r2SCAN + spin-orbit coupling gives electrons in the conduction band of Y$_3$ONS$_2$ (#12) a thermoelectric power (TEP) at 300 K with doping of 1e+18 per cubic centimetre of -570 uV/K, a thermoelectric power (TEP) at 300 K with doping of 1e+19 per cubic centimetre of -373 uV/K, a thermoelectric power (TEP) at 300 K with doping of 1e+20 per cubic centimetre of -186 uV/K and a thermoelectric power (TEP) at 300 K with doping of 1e+21 per cubic centimetre of -35 uV/K.

r2SCAN + spin-orbit coupling predicts that positive charge carriers (holes) in sodium hydride (#225) has a thermoelectric power (TEP) at 300 K with doping of 1e+18 per cubic centimetre of 750 uV/K, a thermoelectric power (TEP) at 300 K with doping of 1e+19 per cubic centimetre of 552 uV/K, a thermoelectric power (TEP) at 300 K with doping of 1e+20 per cubic centimetre of 356 uV/K and a thermoelectric power (TEP) at 300 K with doping of 1e+21 per cubic centimetre of 177 uV/K.

HSE06 + spin-orbit coupling gives electrons in the conduction band of tantalum nickel sulfide (#63) a thermoelectric power (TEP) at 300 K with doping of 1e+18 per cubic centimetre of -628 uV/K, a thermoelectric power (TEP) at 300 K with doping of 1e+19 per cubic centimetre of -430 uV/K, a thermoelectric power (TEP) at 300 K with doping of 1e+20 per cubic centimetre of -236 uV/K and a thermoelectric power (TEP) at 300 K with doping of 1e+21 per cubic centimetre of -48 uV/K.

r2SCAN + spin-orbit coupling gives electrons in the conduction band of YRbS$_2$ (#166) a thermoelectric power (TEP) at 300 K with doping of 1e+18 per cubic centimetre of -536 uV/K, a thermoelectric power (TEP) at 300 K with doping of 1e+19 per cubic centimetre of -339 uV/K, a thermoelectric power (TEP) at 300 K with doping of 1e+20 per cubic centimetre of -156 uV/K and a thermoelectric power (TEP) at 300 K with doping of 1e+21 per cubic centimetre of -43 uV/K.

r2SCAN + spin-orbit coupling predicts that electrons in the conduction band of CdAg$_2$SiTe$_2$Se$_2$ (#5) (remark: The undoped crystal's own electrons and holes change the coefficient by 10 μV/K or more up to 10¹⁸ per cm³ at 900 K, and the second set's often at heavier doping and lower temperature too. Those values hang on the gap, and on giving electrons and holes the same relaxation time. r2SCAN usually makes a gap too narrow. HSE06 gives these bands a gap of 1.18 eV) has a thermoelectric power (TEP) at 300 K with doping of 1e+18 per cubic centimetre of -224 uV/K, a thermoelectric power (TEP) at 300 K with doping of 1e+19 per cubic centimetre of -78 uV/K and a thermoelectric power (TEP) at 300 K with doping of 1e+20 per cubic centimetre of -29 uV/K.

r2SCAN + spin-orbit coupling predicts that positive charge carriers (holes) in ordered Mg$_{0.25}$Cd$_{0.25}$Zn$_{0.5}$S (#121) has a thermoelectric power (TEP) at 300 K with doping of 1e+18 per cubic centimetre of 608 uV/K, a thermoelectric power (TEP) at 300 K with doping of 1e+19 per cubic centimetre of 412 uV/K, a thermoelectric power (TEP) at 300 K with doping of 1e+20 per cubic centimetre of 228 uV/K and a thermoelectric power (TEP) at 300 K with doping of 1e+21 per cubic centimetre of 86 uV/K.

r2SCAN + spin-orbit coupling gives electrons in LaAgSeS (R-3m) a thermoelectric power (TEP) at 300 K with doping of 1e+18 per cubic centimetre of -419 uV/K, a thermoelectric power (TEP) at 300 K with doping of 1e+19 per cubic centimetre of -229 uV/K, a thermoelectric power (TEP) at 300 K with doping of 1e+20 per cubic centimetre of -88 uV/K and a thermoelectric power (TEP) at 300 K with doping of 1e+21 per cubic centimetre of -42 uV/K.

HSE06 + spin-orbit coupling gives positive charge carriers (holes) in GaKH$_2$ (#63) a thermoelectric power (TEP) at 300 K with doping of 1e+18 per cubic centimetre of 640 uV/K, a thermoelectric power (TEP) at 300 K with doping of 1e+19 per cubic centimetre of 442 uV/K, a thermoelectric power (TEP) at 300 K with doping of 1e+20 per cubic centimetre of 243 uV/K and a thermoelectric power (TEP) at 300 K with doping of 1e+21 per cubic centimetre of 39 uV/K.

HSE06 + spin-orbit coupling gives electrons in RbIn3Cr2O8(OH)6 (R-3m) (remark: The electrons are so heavy that they may hop rather than move in bands, which the calculation assumes) a thermoelectric power (TEP) at 300 K with doping of 1e+18 per cubic centimetre of -769 uV/K, a thermoelectric power (TEP) at 300 K with doping of 1e+19 per cubic centimetre of -571 uV/K, a thermoelectric power (TEP) at 300 K with doping of 1e+20 per cubic centimetre of -372 uV/K and a thermoelectric power (TEP) at 300 K with doping of 1e+21 per cubic centimetre of -173 uV/K.

HSE06 + spin-orbit coupling gives electrons in the conduction band of MgY$_2$Te$_4$ (#12) a thermoelectric power (TEP) at 300 K with doping of 1e+18 per cubic centimetre of -540 uV/K, a thermoelectric power (TEP) at 300 K with doping of 1e+19 per cubic centimetre of -347 uV/K, a thermoelectric power (TEP) at 300 K with doping of 1e+20 per cubic centimetre of -182 uV/K and a thermoelectric power (TEP) at 300 K with doping of 1e+21 per cubic centimetre of -53 uV/K.

HSE06 + spin-orbit coupling gives electrons in Sr2ZrGeO6 (Fm-3m) a thermoelectric power (TEP) at 300 K with doping of 1e+18 per cubic centimetre of -575 uV/K, a thermoelectric power (TEP) at 300 K with doping of 1e+19 per cubic centimetre of -379 uV/K, a thermoelectric power (TEP) at 300 K with doping of 1e+20 per cubic centimetre of -196 uV/K and a thermoelectric power (TEP) at 300 K with doping of 1e+21 per cubic centimetre of -70 uV/K.

r2SCAN + spin-orbit coupling gives electrons in Ga2AlSb3 (I-4m2) (remark: The undoped crystal's own electrons and holes change the coefficient by 10 μV/K or more up to 10¹⁸ per cm³ at 900 K, and the second set's often at heavier doping and lower temperature too. Those values hang on the gap, and on giving electrons and holes the same relaxation time. r2SCAN usually makes a gap too narrow. HSE06 gives these bands a gap of 0.96 eV) a thermoelectric power (TEP) at 300 K with doping of 1e+18 per cubic centimetre of -341 uV/K, a thermoelectric power (TEP) at 300 K with doping of 1e+19 per cubic centimetre of -229 uV/K, a thermoelectric power (TEP) at 300 K with doping of 1e+20 per cubic centimetre of -101 uV/K and a thermoelectric power (TEP) at 300 K with doping of 1e+21 per cubic centimetre of -31 uV/K.

HSE06 + spin-orbit coupling predicts that electrons in the conduction band of Ru$_3$ZrC (#221) has a thermoelectric power (TEP) at 300 K with doping of 1e+18 per cubic centimetre of 0 uV/K, a thermoelectric power (TEP) at 300 K with doping of 1e+19 per cubic centimetre of 0 uV/K, a thermoelectric power (TEP) at 300 K with doping of 1e+20 per cubic centimetre of 0 uV/K and a thermoelectric power (TEP) at 300 K with doping of 1e+21 per cubic centimetre of -1 uV/K.

r2SCAN + spin-orbit coupling gives positive charge carriers (holes) in Rh$_5$Sc$_2$GeB$_2$ (#127) (remark: The undoped crystal's own electrons and holes change the coefficient by 10 μV/K or more up to 10²¹ per cm³ at 300 K, up to 10²¹ at 600 K and up to 10²¹ at 900 K, and the second set's often at heavier doping and lower temperature too. Those values, of which some even have their sign reversed, hang on the overlap, and on giving electrons and holes the same relaxation time. r2SCAN can close a real gap. HSE06 gives these bands no gap) a thermoelectric power (TEP) at 300 K with doping of 1e+18 per cubic centimetre of -13 uV/K, a thermoelectric power (TEP) at 300 K with doping of 1e+19 per cubic centimetre of -13 uV/K, a thermoelectric power (TEP) at 300 K with doping of 1e+20 per cubic centimetre of -13 uV/K and a thermoelectric power (TEP) at 300 K with doping of 1e+21 per cubic centimetre of -13 uV/K.

r2SCAN + spin-orbit coupling predicts that electrons in the conduction band of Au$_2$CsF$_7$ (#15) has a thermoelectric power (TEP) at 300 K with doping of 1e+18 per cubic centimetre of -739 uV/K, a thermoelectric power (TEP) at 300 K with doping of 1e+19 per cubic centimetre of -540 uV/K, a thermoelectric power (TEP) at 300 K with doping of 1e+20 per cubic centimetre of -341 uV/K and a thermoelectric power (TEP) at 300 K with doping of 1e+21 per cubic centimetre of -136 uV/K.

HSE06 + spin-orbit coupling predicts that electrons in the conduction band of HfY$_2$O$_5$ (#63) has a thermoelectric power (TEP) at 300 K with doping of 1e+18 per cubic centimetre of -407 uV/K, a thermoelectric power (TEP) at 300 K with doping of 1e+19 per cubic centimetre of -216 uV/K and a thermoelectric power (TEP) at 300 K with doping of 1e+20 per cubic centimetre of -70 uV/K.